Calculated properties

- Ag$_{3}$NiMg$_{4}$ (space group P4/mmm): DFT (r2SCAN) shortest Mg–Ni bond length 2.67 angstrom, shortest Mg–Ag bond length 2.84 angstrom
- V$_{10}$Si$_{6}$C (space group P$\bar{3}$1m): DFT (r2SCAN) shortest V–C bond length 2.06 angstrom, minimum V–V interatomic distance 2.40 angstrom, shortest V–Si bond length 2.46 angstrom